First-principles data

With PBE0-D3(BJ)//ωB97X-D3(BJ), we obtain for gaseous CF3CF=CH2 (name: 2,3,3,3-tetrafluoropropene) (remark: not checked against measurements; the ion is at best metastable) an anion vertical detachment energy of 0.67 eV.